Computed values

α-cristobalite SiO$_2$(101) slab with 4.9 Si-bound CH$_3$ per nm² of surface, N atom (in N2O; bonded to N, and to C of the surface) of reacted N2O (turned into CH3N2O (with CH3 from the slab, on Si)), adsorbate coverage of 0.61 per nm²
functional: HSE06 ΔSCF on r²SCAN+rVV10 geometries
remark: its lab check passed, but had no case like this; other products may be lower; less sure, as electrons probably drifted into a level that the hole pulls down
core-level N 1s binding energy (from the vacuum level of the adsorbate-free surface, calibrated to one measured line): 405.87 eV

antipolar o-HfO$_2$ (Pbca) with 3.12% Sr cation substitution compensated by 1.56% vacancies on the O sublattice, cell and ions relaxed to zero stress, single Hf$_{31}$SrO$_{63}$ SQS cell
functional: HSE06 on r²SCAN+rVV10 geometries
remark: not checked against measurements
energy relative to the polar Pca21 phase: -14.7 meV per formula unit

oxygen atom adsorbed on the Ni/Si termination of NiSi(111), axes b < a < c, 1.3 O atoms/nm², most stable site
functional: rev-vdW-DF2
remark: this method missed its lab check on pure metals
adsorption energy (O taken from gaseous H2O minus H2, negative if exothermic): -1.33 eV

gas-phase addition MoO2(acac)2 + H2 → Mo(acac)2(OH)2, acac: acetylacetonate
functional: PW6B95-D3(BJ)//ωB97X-D3(BJ) (ωB97X-V for some structures)
remark: not checked against measurements
reaction enthalpy at 298 K: -37.1 kJ/mol

H-covered Si(001)-2×1, strained by +3.0% in its plane, reaction Sn (second layer) + Si (top layer) → Sn (top layer) + Si (second layer) (direct exchange between the top two layers; the two bonded atoms swap places directly, with no adatom or vacancy to help), A = 2.51 nm² per surface cell
functional: r²SCAN+rVV10
zero-point correction to the activation barrier: -0.08 eV
zero-point correction to the reaction energy: -0.03 eV

Si in place of Hf at the 180° domain wall on (010) in polar orthorhombic (Pca21) Hf0.5Zr0.5O2, with the tetragonal pattern kept and the polar layers in register, cations ordered in planes that alternate along c, at +1% biaxial strain across the polar axis, charge 0, defect at (0, 0, 0) of the non-polar parent's cell, one defect per 53 Å² of wall
functional: r²SCAN+rVV10
remark: not checked against measurements; the defect partly reverses its neighbours; the wall slides freely from some places
binding energy to the wall (positive if they attract): 0.840 eV

AlN, layered hexagonal, buckling suppressed by constraint, B dopant on 16.7% of cation sites, Al$_{40}$B$_8$N$_{48}$ SQS supercell, one configuration, coherent with wurtzite (0001) at +2% biaxial strain
functional: r²SCAN+rVV10
remark: not checked against measurements
energy relative to the wurtzite film: 285.2 meV per formula unit

amorphous Si$_3$N$_4$ surface with 4.3 NH$_2$ nm⁻² and 4.3 NH nm⁻², reaction Mo(PhEt)2 → Mo(PhEt)* + PhEt (Mo(PhEt)2 = bis(ethylbenzene)molybdenum) at a full inhibitor layer of acetylacetone (enol) (bound by Hacac + NH2* → C5H7O2* + NH3; 3.4 per nm²), at a gas pressure of 10 Pa, in a 1.16 nm² simulation cell
functional: transition-state theory on optB88-vdW//r²SCAN+rVV10
remark: not checked against measurements; from a constrained structure, not a true saddle; its edge-sharing tetrahedra may be unusually reactive; one patch of a glass that a learned potential made; the slab has a lower form; with estimated vibrations
log10 of the rate constant of the reaction from the adsorbed state in s⁻¹ (250 °C): -66.1

the gas-phase ligand exchange TaF5 + SiH2Cl2 → TaClF4 + SiH2ClF
functional: ωB97X-D3(BJ)
activation entropy at 298 K and 1 bar (from separated reactants, singlet path): -168.1 J/(mol K)
zero-point contribution to the activation enthalpy (from separated reactants, singlet path): 3.8 kJ/mol

Si$_3$N$_4$/Al$_{0.25}$Ga$_{0.75}$N stack with interfaces on the polar Al$_{0.25}$Ga$_{0.75}$N faces, N atom (bonded to 1 H at 1.02 Å and 2 Si at 1.69 to 1.80 Å; 5.2 Å into the amorphous Si3N4 from the interface at the metal face (0001) of Al0.25Ga0.75N) in a stack
functional: r²SCAN ΔSCF on HSE06 geometries
remark: atoms' shifts narrowly missed their lab check; one small model of the interface; includes this model's interface dipole
core-level N 1s binding-energy shift (relative to the mean line inside the Al0.25Ga0.75N): 0.31 eV

pair of neutral Si and Lu atoms in vacuum, lowest electronic state found, head-on collision, vs. center-of-mass energy
functional: scalar-relativistic PBE0
remark: not checked against measurements
distance of closest approach (at 1 eV): 1.901 Å
distance of closest approach (at 3 eV): 1.773 Å
distance of closest approach (at 10 eV): 1.553 Å
distance of closest approach (at 30 eV): 1.307 Å
distance of closest approach (at 100 eV): 1.036 Å
distance of closest approach (at 300 eV): 0.786 Å

asymmetric [111] tilt grain boundary in fcc Ir with misorientation angle 49.1° and boundary planes (0 1 -1)/(-4 5 -1)
functional: RPBE
remark: not checked against measurements
grain boundary energy: 1.6 J/m²

the gas-phase dissociative electron attachment e⁻ + AgCl(CNMe) → AgCl + CNMe⁻ (as loosely held pieces), CNMe: methyl isocyanide
functional: PBE0-D3(BJ)//ωB97X-D3(BJ)
remark: not checked against measurements
thermochemical threshold energy at 0 K: 2.02 eV

gas-phase reaction Ga(NH2)(NMe2)2 → Ga(NMe2)2 + NH2
functional: CCSD(T)//PBE0-D3(BJ)
remark: not checked against measurements
bond dissociation enthalpy at 298 K: 373.3 kJ/mol

glassy InGaZnO$_4$, Ga atom (neighbours O at 1.85, 1.85 and 1.86 Å; H at 1.61 Å; nearest metal Zn at 2.81 Å; 1.61 Å from the defect) at an O vacancy holding one H (charge +1; as H on metal; the missing O was bonded to 2 Ga and 2 Zn; nearest metals Zn at 1.7 Å, Ga at 1.7 Å, Ga at 2.3 Å, Zn at 2.6 Å and Zn at 3.6 Å)
functional: HSE06 ΔSCF on r²SCAN geometries
remark: not checked against measurements; a learned potential made the glass; without the cell's charged background, about 0.2 eV higher per unit of positive charge
core-level Ga 2p binding-energy shift (relative to its element's mean in the defect-free film): 0.08 eV

amorphous La2Si2O7, reaction Si-O + H2O → Si-OH + H-O of one molecule with one Si-O bond, at one 1.59 Å bond picked for a low transition state, with the attacked Si bonded to 4 O, and the leaving O to 1 Si and 2 La at angles of 105° and 141° to the bond, with the molecule beside it, before it reacts
functional: r²SCAN+rVV10
remark: a learned potential made the glass; other bonds change too
distance from the attacked Si to the leaving O: 1.59 Å
distance from the attacked Si to the molecule's O: 2.93 Å
distance from the molecule's O to the transferred H: 1.11 Å
distance from the leaving O to the transferred H: 3.98 Å

an adlayer of atomic C on Ru(10-15), 1.35 nm² cell
functional: rev-vdW-DF2
remark: the surface itself rearranges
work function (8.9 per nm²): 5.45 eV
mean Bader charge per adsorbate (8.9 per nm²): -0.67 e
work function (12.6 per nm²): 5.67 eV
mean Bader charge per adsorbate (12.6 per nm²): -0.65 e
work function (13.3 per nm²): 5.69 eV
mean Bader charge per adsorbate (13.3 per nm²): -0.60 e

Hf-N scission by HF$_2$⁻ at an oxidized Hf nitride surface (aqueous, cluster model Hf(OH)$_3$-NHHf(OH)$_3$), 3 added explicit waters, c(etchant) = 1 mol/L, via initial addition of the new group to the metal
functional: r²SCAN-D4/SMD//B3LYP-D4
remark: this method missed its lab check; the metal has fewer neighbors than in many solids, so may react far more easily than its film; the metal may hold too few waters; ωB97M-V's barriers on metals are below measured ones; forms with a further bridge, which can be much lower, were left out
Gibbs energy barrier at 25 °C (largest rise from the reactants or any minimum reached first, even off the path): 89.0 kJ/mol
log10 of the Eyring rate per bond in s⁻¹ (25 °C, 1 mol/L of etchant): -2.8

Sc$_3$RuC$_4$ [Immm], r2SCAN-relaxed structure, a < b < c
functional: DFT-r2SCAN
remark: the lattice has imaginary phonons at 295 K in one or more functionals
product ρλ of resistivity and mean free path (constant mean free path, along a): 20.2 ×10⁻¹⁶ Ω m²
product ρλ of resistivity and mean free path (constant mean free path, along b): 13.8 ×10⁻¹⁶ Ω m²
product ρλ of resistivity and mean free path (constant mean free path, along c): 67.2 ×10⁻¹⁶ Ω m²
product ρλ of resistivity and mean free path (constant mean free path, from the conductivity's mean over directions): 21.9 ×10⁻¹⁶ Ω m²

tetragonal (P42/nmc) phase of HfO$_2$ doped with Mg on 3.12% of cation sites, with 1.56% of the O sites vacant for charge compensation, epitaxially strained to the (001) plane of the polar phase at -3% biaxial strain, in its own lowest-energy orientation, single Hf$_{31}$MgO$_{63}$ SQS
functional: DFT-r2SCAN
remark: not checked against measurements; the tetragonal cell is distorted, and is tetragonal only on average
mean optical permittivity: 4.65

gas-phase reaction cyclo[C(CH3)CH2CH2CH2CH2CH] → cyclo[C(CH3)CHCH2CH2CHCH] + H2
functional: rev-vdW-DF2//PBE0-D3(BJ)
remark: the same calculation in ωB97M-V missed its lab check on main-group barriers
activation enthalpy at 298 K (one step): 220.0 kJ/mol

bixbyite indium(III) oxide, complex of Zn substituting for In and an In vacancy, charge -1, spin 1/2, on the In site with 6 O at a mean 2.18 Å and the In site with 6 O at a mean 2.19 Å, about C1 symmetry, nucleus: O with 1 Zn at 2.13 Å and 3 In at 2.17 to 2.20 Å, 2.88 Å from the atom with the most spin
functional: PBEsol on HSE06 geometries
isotropic ¹⁷O hyperfine coupling a: -4.08 MHz
axial ¹⁷O hyperfine coupling b (A∥ = a + 2b): -3.28 MHz
net spin on the atom (in its Voronoi cell): 0.019 electrons

CH$_3$N* ⟶ CH$_2$N* + H* at the Si-terminated (011) facet of RhSi (MnP structure type, lattice constants b < a < c)
functional: harmonic transition-state theory on optB88-vdW//rev-vdW-DF2
remark: the same calculation in rev-vdW-DF2 missed its lab check on barriers
log10 of the forward rate constant in s⁻¹ (200 °C): 9.0
log10 of the forward rate constant in s⁻¹ (300 °C): 9.6
log10 of the forward rate constant in s⁻¹ (400 °C): 10.1
log10 of the backward rate constant in s⁻¹ (300 °C, per site at unit coverages): 6.3

Ag$_2$ScAl [Fm-3m], r2SCAN lattice parameters and atomic positions
functional: r²SCAN + Boltzmann transport with a constant mean free path
remark: not checked against measurements
transverse orbital magnetoresistance Δρ/ρ (averaged over three axes, with field times mean free path at 100 T nm): 0.85 %
transverse orbital magnetoresistance Δρ/ρ (averaged over three axes, with field times mean free path at 1000 T nm): 44 %
longitudinal orbital magnetoresistance Δρ/ρ (averaged over three axes, with field times mean free path at 100 T nm): 0.34 %
longitudinal orbital magnetoresistance Δρ/ρ (averaged over three axes, with field times mean free path at 1000 T nm): 6.0 %